We ran PET-OMat-S (machine-learned potential) on RbCaVI6 [P312] and found that its elastic stiffness coefficient c$_{44}$ is 4.10 GPa, its highest Γ-point phonon frequency of the simulation cell is 209.2 cm-1, its isotropic Poisson ratio (VRH) is 0.319, its isotropic aggregate V$_{P}$ is 1.892 km s⁻¹, its aggregate shear-wave velocity V$_{S}$ is 0.976 km s⁻¹ and its Debye temperature derived from elastic moduli is 90.14 K.
We ran r²SCAN+D3(BJ) on a two-dimensional structure of VPtS$_{2}$Se$_{2}$ [C2/m, No. 12] (1-layer) and found that its formation energy from the elements is -0.62 eV/atom.
When the (010) surface of Sr2Bi2O2S3 [C2/m] (4.0 Å film) is calculated with HISS, the computed electronic band gap is 4.01 eV.
We ran hybrid DFT (HSE06) on MgAg$_{2}$SiSSe$_{3}$ [Cm, No. 8] and found that its lattice parameter a is 8.014 Å, its length of lattice vector b is 8.118 Å, its c lattice constant is 7.202 Å, its ρ is 4.563 g/cm³, its ⟨d$_{NN}$⟩ is 2.342 Å and its lattice angle β of the conventional cell is 123.4 deg.
When Se substituting for Si (site 1 of 2) in alpha-Si3N4 [P31c] (1 in 12) is calculated with DFT (PBEsol), the substitution energy E$_{sub}$ is 7.55 eV.
We ran DFT (r2SCAN) on Cu substituting for Sn in Sn2TiO4 [P42/mbc] (1 in 8) and found that its c lattice constant is 5.952 Å, its average of the 3 shortest interatomic distances from the doping site is 1.882 Å and its ΔV/V (per-atom volumes) is -1.491 %.
We ran DFT (r2SCAN) on Fe3Pd5 [Cmmm] and found that its lattice parameter a is 7.604 Å, its length of lattice vector b is 7.789 Å and its c lattice constant is 3.804 Å.
We ran hybrid DFT (HSE06) on Ni on the Cu site in Cu$_{2}$CdGeTe$_{4}$ [I-42m, No. 121] (sublattice concentration 1/8) (remark: doubtful) and found that its net spin magnetic moment per cell is 1 μB and its maximum site-projected spin moment is 0.914 μB.